First-principles data

[HSE] α-gallium nitride, nitrogen antisite on the gallium site, charge -2, spin 1, about C1 symmetry, nucleus: Ga with 4 N at 1.91 to 1.95 Å, 4.51 Å from the atom with the most spin (remark: the state is in doubt; the ground state is unsure; the isotropic part lacks core polarization): principal value of A(⁶⁹Ga) closest to zero = 6.55 MHz, ⁶⁹Ga A-tensor eigenvalue of intermediate magnitude = 6.79 MHz, largest-magnitude principal value of the ⁶⁹Ga hyperfine tensor = 8.84 MHz
[HSE] zinc-blende gallium arsenide, complex of an arsenic antisite on the gallium site and a beryllium dopant on a gallium site, charge 0, spin 1/2, about Cs symmetry, nucleus: Ga with 4 As at 2.45 to 2.46 Å, 6.13 Å from the atom with the most spin (remark: the isotropic part lacks core polarization): principal value of A(⁶⁹Ga) closest to zero = 41.0 MHz, ⁶⁹Ga A-tensor eigenvalue of intermediate magnitude = 41.3 MHz, largest-magnitude principal value of the ⁶⁹Ga hyperfine tensor = 45.6 MHz